Calculated properties

We ran a collision-limit estimate on CCSD(T)//PBE0-D3(BJ) on the gas-phase reaction SiMe(NH2)3 → SiMe(NH2)2 + NH2 (remark: not checked against measurements) and found that its upper bound on log10(k∞/s⁻¹) at 200 °C is -32.0, its upper bound on log10(k∞/s⁻¹) at 300 °C is -23.1 and its upper bound on log10(k∞/s⁻¹) at 400 °C is -16.8.
When Cu in place of one Mo atom 4.1 Å below the Si-terminated Mo3Si(110) surface is calculated with rev-vdW-DF2 (remark: this method missed its lab check on pure metals), the reaction energy ΔE for host + Cu(s) → Cu-substituted host + Mo(s) is 1.73 eV.
When H-substituted β-Ga₂O₃ (C2/m, H on O sites, H/(H+O) = 2.78 at.%, 1.6×10²¹ cm⁻³) (neutral dopant in a periodic supercell, site coordinated by 3 Ga (1 tetrahedral), undoped r2SCAN lattice parameters, Cs site symmetry, without SOC) is calculated with HSE06 on r²SCAN geometries (remark: not checked against measurements; another form is close in energy, and other methods may prefer it; the Fermi level is uncertain), the εF − εc is 1.114 eV.
We ran ωB97M-V/SMD//B3LYP-D4 on the fourth transition state in the aqueous cleavage of the B-N bond of B(OH)2-NHBH2 (a cluster model of boron nitride) by HF with H3O⁺ (3 further explicit waters, etchant at 1 mol/L, its parts already together, associative path; at this point: B-N breaks and H transfer) and found that its bond order (Wiberg) of the B–N linkage to the departing fragment is 0.27, its q_IAO(central B) is 1.01 e and its IAO-derived partial atomic charge on the N being displaced is -0.77 e.